With LAK on r2SCAN geometries, we obtain for an O atom (bonded to 1 Ga and 2 Zn; to 1 Ga and 3 Zn without the defect; 2.93 Å from the defect) at an O vacancy holding two H (charge 0; as two H on metals; the missing O was bonded to 3 In; nearest metals In at 1.9 Å, In at 2.2 Å, In at 2.3 Å, Zn at 2.9 Å and Zn at 3.2 Å) in In-Ga-Zn oxide (amorphous, 4:2:3 metal atomic ratio) (remark: such values missed their lab check; a learned potential made the glass) a quadrupole coupling C_Q of ¹⁷O of -3.77 MHz.
Calculations on the aqueous oxidation of the Si-Si bond of SiH3-SiH3 (a cluster model of silicon) by peracetic acid (microsolvated by 3 additional waters, 1 mol/L etchant, concerted oxidation) with r2SCAN-D4/SMD//B3LYP-D4 (remark: this method missed its lab check; the change with temperature is unreliable) yield a log10 of the Eyring rate per bond in s⁻¹ (80 °C, 1 mol/L of etchant) of 0.3.
With r2SCAN+rVV10 on rev-vdW-DF2 geometries, we obtain for an ordered monolayer of the carboxylic acid C7H6O2 (R-COOH → RCOO* + H*, R = phenyl, H* on a surface anion) on clean monoclinic WO3(001) (3.69 molecules per square nanometre, with 2 in the computational cell) (remark: this kind of calculation missed its lab check; such changes were mostly too negative; protons moved, so the layer isn't quite the equation's product) a change in work function on coating (the step in the vacuum level, with no band bending) of -2.39 eV.
With r2SCAN meta-GGA, we obtain for tetragonal barium titanium oxide [P4mm, tetragonal] (tetragonal perovskite structure, in tension along [001], other stresses relaxed) (remark: in r2SCAN the structure is unstable, or nearly so, even before it's strained; the structure may change to another form before the highest stress) a distance between the Ba-O neighbours that the load stretches most (at 55% tensile strain) of 3.282 Å and a distance between the Ba-O neighbours that the load stretches most (at 57.5% tensile strain) of 3.400 Å.
With r2SCAN + Kubo-Greenwood on PBEsol geometries, we obtain for hydrogen atoms inserted at random interstitial positions in cubic aluminium [Fm-3m, cubic] (concentration of 5.8 per 100 host sites, no thermal vibrations, isotropic average) (remark: not checked against measurements) a residual resistivity of 4.8 μΩ cm and a residual resistivity per defect concentration of 0.83 μΩ cm per % of sites.
Calculations on the etch step (*Ge)(*GeF)(*Si)SiF + H(g) → (*Ge)(*Si)SiHF + *GeF• (H• breaking the Si-Ge dimer bond, from the Si side) on Si0.5Ge0.5(100)-(2×1), with one F on each dimer atom (Si site, starting bonds (Å): F 1.59, Si 2.36, Ge 2.39, Ge 2.47, cell 1.22 nm²) with r2SCAN+rVV10 (remark: one random arrangement of the alloy) yield a zero-point correction to the reaction energy (from the separated reactants to the product) of 0.20 eV.
Calculations on an O atom (bonded to 2 In and 1 Zn; 3.98 Å from the defect) at interstitial H (charge -1; as a hydroxyl; nearest metals Zn at 2.5 Å, Ga at 2.6 Å, In at 2.8 Å, In at 2.9 Å and In at 3.0 Å) in In-Ga-Zn oxide (amorphous, 2:3:1 metal atomic ratio) with HSE06 on r2SCAN geometries (remark: such values missed their lab check; a learned potential made the glass; metals trap two of the electrons, and in HSE06 such forms are almost never as stable as charge +1; includes a lasting rearrangement of the glass) yield a quadrupole coupling C_Q of ¹⁷O of 4.65 MHz.
Calculations on Fe_S in free-standing monolayer 2H-MoS2 with rev-vdW-DF2 yield a most stable charge with Fermi level in mid gap of 0.00 e.
With rev-vdW-DF2//r2SCAN+rVV10, we obtain for the reaction Si-H* + Ir(acac)3 → Si-Ir(acac)2* + Hacac (ligand exchange on a hydrogen-ended surface) on H-passivated Si(100)-(2×1), each dimer atom bonded to one H (1.18 nm² surface cell) (remark: not checked against measurements) a desorption energy of the gaseous product of 0.84 eV.
Calculations on an In atom (neighbours O at 2.11, 2.12, 2.17, 2.19 and 2.30 Å; nearest metal In at 3.17 Å; 7.27 Å from the defect) at an O vacancy holding one H (charge 0; as H on metal; the missing O was bonded to 2 In and 2 Zn; nearest metals In at 2.0 Å, Zn at 2.1 Å, In at 2.2 Å, Zn at 2.3 Å and Zn at 3.0 Å) in a-In-Zn-O (cation ratio In:Zn = 1:1) with LAK on r2SCAN geometries (remark: a learned potential made the glass; it may ionize in a larger cell; this form is never the stable one in HSE06) yield a net s spin on the atom (in its PAW sphere) of 0.004 electrons, a net p spin on the atom (in its PAW sphere) of 0.002 electrons and a net d spin on the atom (in its PAW sphere) of 0.000 electrons.
With r2SCAN+rVV10, we obtain for the band of the rock of CH3 bonded to O (mixed with the bend of NH bonded to two Si; 7 modes per cell) at the reacting site after the step N-H* + Hf(OMe)4 → N-Hf(OMe)3* + MeOH on (0001)-oriented β-Si3N4 with 6.0 NH2 and 6.0 NH surface species per nm² (cell area 1.5 nm²) (remark: such values missed their lab check in r2SCAN+rVV10; the product may have lower forms) a harmonic wavenumber of the band's lowest mode of 1169 cm-1 and a harmonic wavenumber of the band's highest mode of 1182 cm-1.
With r2SCAN-D4//ωB97X-D3(BJ), we obtain for the gas-phase reaction Si(CH3)3(NHSi(CH3)3) + Si(OH)(CH3)(OSiH3)2 → Si(CH3)(OSiH3)2(OSi(CH3)3) + Si(CH3)3(NH2) (second reactant: a molecular model of a silanol beside a methyl; surface modeled: a low-k organosilicate) (remark: not checked against measurements) an activation enthalpy at 298 K (from separated reactants, singlet path) of 56.5 kJ/mol.
With r2SCAN molecular dynamics, we obtain for the recoil ejection of Cl from the surface of surface obtained by adding 5.6 Cl atoms per nm² to the bare (100) face of TiN (one trajectory with 4.23 eV imparted along the outward normal to the topmost atom, Cl, held to the surface by 1 Cl-Ti bond, 0.71 nm² surface cell at 0 K) a rise of the Cl (at 12.9 fs) of 0.59 Å, a rise of the Cl (at 24.48 fs) of 1.03 Å, a rise of the Cl (at 40.99 fs) of 1.54 Å, a rise of the Cl (at 60.64 fs) of 2.00 Å and a rise of the Cl (at 88.71 fs) of 2.55 Å.
With ωB97M-V/SMD//B3LYP-D4, we obtain for the reaction of the F⁻ anion with Si(OH)3–SnH3 (model compound for SiGeSn) that cleaves the Si–Sn linkage in water (1 M etchant, 3 more waters treated explicitly, associative channel) (remark: this method missed its lab check) an electronic energy of the reactant complex relative to the separated reactants of -61.0 kJ/mol, an electronic energy of the first transition state relative to the separated reactants (Si-F forms) of -46.0 kJ/mol, an electronic energy of the first intermediate relative to the separated reactants (adduct) of -62.5 kJ/mol, an electronic energy of the second transition state relative to the separated reactants (Si-Sn breaks) of -59.3 kJ/mol, an electronic energy of the second intermediate relative to the separated reactants (with the bond broken and a new group on the center) of -106.6 kJ/mol and an electronic energy of the third transition state relative to the separated reactants (H transfer) of -55.6 kJ/mol.
Calculations on HfF4⁻ formation by DEA to HfF4·THF with loss of THF in the gas phase (thf: tetrahydrofuran) with r2SCAN-D4//ωB97X-D3(BJ) (remark: not checked against measurements) yield a thermochemical threshold energy at 0 K of 0.59 eV.
With HSE06-D3(BJ)//r2SCAN+rVV10, we obtain for the reaction O-H* + HfCl4 → O-HfCl3* + HCl at a full inhibitor layer of CF3COOH (bound by CF3COOH + OH* → C2O2F3* + H2O; 3.4 per nm²) on a-SiO2 (4.1 OH/nm²) (1.45 nm² supercell) (remark: not checked against measurements; one patch of a glass that a learned potential made; the slab has a lower form) a transition-state energy (relative to the separated reactants) of 0.83 eV, an activation barrier (from the adsorbed state) of 1.48 eV, a shift of the transition-state energy by the inhibitor (inhibited less uninhibited surface, each at its best site) of 1.56 eV, a reaction energy (from the separated reactants to the adsorbed products) of 0.79 eV and a reaction energy (from the separated reactants to the separated products) of 0.65 eV.